Formula, Symmetry, Theory, Volume per atom [Å^3/atom]
Ti₃CN₂, Immm, GFN1-xTB (tight binding), 9
Sb₂B₃N₅, R3m, SevenNet-l3i5 (machine-learned potential), 10
Sn₂SiGe₃, P3m1, r2SCAN+rVV10, 26
scandium indium nitride (Sc₃In₂N₅), I4/mmm, MACE-MPA-0+D3(BJ) (machine-learned potential), 12